Computed values

Within PBEsol with a finer k-mesh on r2SCAN+rVV10 geometries, the short-circuited TaN(111)/Pca2_1-Hf0.5Zr0.5O2(001)/TaN(111) heterostructure with each electrode terminated by its Ta plane (8 cation planes thick, ordered alloy, rock-salt TaN strained to fit the film, abrupt single-domain model, polarization counted from cubic fluorite, with 1/2 O removed and 1/2 N added for each outermost cation at its top interface, polarized away from the top interface) (remark: not checked against measurements; an electrode reconstructed; an electrode reconstructed in the reference capacitor; includes any change in the interface's reconstruction) is found to have an energy change from the stoichiometric interface (relative to O2 and N2 at 0 K, uncorrected) of 0.79 eV per O replaced.